DFT results

Calculations on the (110) surface of Ni3Sn2Sb2 (C2/m) (11.3 Å film) with SevenNet-l3i5 (machine-learned potential) yield a surface energy of 0.71 J/m². Calculations on a (010) slab of Nb<sub>2</sub>O<sub>5</sub> (diniobium pentoxide) (Pmmn) (film thickness 6.5 Å) with MACE-MPA-0 (machine-learned potential) yield a surface energy of 0.70 J/m². With EAM (force field), we obtain for the CoCu<sub>4</sub>(100) surface (C2/m) (film thickness 3.7 Å) a surface energy of 1.81 J/m². Calculations on the bcc elemental tantalum(110) surface (film thickness 9.3 Å) with DFT-LDA (remark: doubtful: it includes the strain energy of another functional's geometry) yield a surface energy of 2.65 J/m². Experiment gives Ta (bcc, Im-3m) a mean surface energy of 2.9 J/m² (value for 0 K).